Computed values

We ran r²SCAN on Zn3TiO5 (space group Pc) and found that its magnetic moment is 0.00 μB per atom.
When AgScMoO5 (space group P-4) is calculated with r²SCAN, the magnetic moment is 0.00 μB per atom.
When La2AlSe5 (space group P4/mmm) is calculated with r²SCAN+rVV10, the magnetic moment is 0.00 μB per atom.
We ran r²SCAN on MnZn3 (space group P63/mmc) and found that its magnetic moment is 0.91 μB per atom.
When ScAlSiO5 (space group Pmma) is calculated with r²SCAN, the magnetic moment is 0.00 μB per atom.
We ran r²SCAN on MgAl2Se4 (space group P-3m1) and found that its magnetic moment is 0.00 μB per atom.
When MnFe2IrO6 (space group R32) is calculated with r²SCAN+U, the magnetic moment is 0.00 μB per atom.
When Ba2MnTaO6 (space group I4/mmm) is calculated with HSE06, the magnetic moment is 0.00 μB per atom.